Simulation summary

compound & system & method & lowest Ce–F Wiberg bond index & highest cerium–fluorine Wiberg bond order & lowest Wiberg index between cerium and an aqua ligand & largest Wiberg index between cerium and any aqua ligand \\
\hline
aqueous [CeF3(H2O)4] & distorted pentagonal bipyramidal, doublet & ωB97M-V/SMD//B3LYP-D4 with no outer waters & 0.58 & 0.68 & 0.18 & 0.24 \\